Computed values

grain-boundary diffusion of W along the (112̄2)[11̄00] symmetric tilt boundary of hcp Ru by RPBE (remark: the same calculation in r2SCAN missed its lab check) → activation energy for migration of the W–vacancy pair on Ru sites along [11̄00] 1.87 eV, activation energy for migration of the W–vacancy pair on Ru sites along [112̄3̄] 1.30 eV